crystal  theory  remark  result
WC-type WC (31-42) twin boundary  DFT-r2SCAN  -  radius of the largest empty sphere, measured to the nearest atom center 1.97 Å
the Σ17 (334)[1-10] symmetric tilt grain boundary in fcc Ir  DFT-r2SCAN  -  radius of the largest empty sphere, measured to the nearest atom center 2.22 Å
the Σ43 (335)[1-10] symmetric tilt grain boundary in rock-salt MgO  DFT-r2SCAN  -  radius of the largest empty sphere, measured to the nearest atom center 2.07 Å
Σ3 (112)[1-10] symmetric tilt grain boundary in bcc Fe  DFT-r2SCAN  r2SCAN probably overstates its magnetism  radius of the largest empty sphere, measured to the nearest atom center 1.66 Å
(11-24) twin in WC-type MoP  DFT-r2SCAN  -  radius of the largest empty sphere, measured to the nearest atom center 2.12 Å
the Σ65 (740)[001] symmetric tilt grain boundary in fcc Al  DFT-r2SCAN  -  radius of the largest empty sphere, measured to the nearest atom center 2.36 Å
asymmetric 45.0° grain boundary (4 -4 1)/(-1 -14 10) (Σ99) in bcc Mo  DFT-r2SCAN  -  largest void radius, taken to atomic centers with no atomic radius subtracted 2.28 Å
fcc Rh with a Σ19 (532)[-111] symmetric tilt grain boundary  DFT-r2SCAN  -  radius of the largest empty sphere, measured to the nearest atom center 2.19 Å
the Σ53 (6-41)[11-2] symmetric tilt grain boundary in CsCl-type IrAl  DFT-r2SCAN  -  radius of the largest empty sphere, measured to the nearest atom center 2.20 Å
the (413) twin boundary in C11b WSi2  DFT-r2SCAN  -  radius of the largest empty sphere, measured to the nearest atom center 2.11 Å
Σ3 (112)[1-10] symmetric tilt grain boundary in CsCl-type NiAl  DFT-r2SCAN  -  radius of the largest empty sphere, measured to the nearest atom center 1.81 Å
the Σ15 (5-12)[11-2] symmetric tilt grain boundary in fcc Cu  DFT-r2SCAN  -  radius of the largest empty sphere, measured to the nearest atom center 2.14 Å
Σ41 (540)[001] symmetric tilt grain boundary in fcc Ag  DFT-r2SCAN  a lower structure may exist; may depend on the cell's size  radius of the largest empty sphere, measured to the nearest atom center 2.35 Å
the Σ3 (55-1)/(117)[1-10] asymmetric tilt grain boundary in bcc W  DFT-r2SCAN  -  radius of the largest empty sphere, measured to the nearest atom center 2.17 Å
Σ13 (320)[001] symmetric tilt grain boundary in fluorite NiSi2  DFT-r2SCAN  -  radius of the largest empty sphere, measured to the nearest atom center 2.45 Å
Σ33(554)[1-10] symmetric tilt boundary in a bcc Ta bicrystal  DFT-r2SCAN  -  radius of the largest empty sphere, measured to the nearest atom center 2.13 Å
the asymmetric 64° grain boundary (8 -9 1 12)/(3 2 -5 -18) in hcp Ru  DFT-r2SCAN  -  largest void radius, taken to atomic centers with no atomic radius subtracted 2.22 Å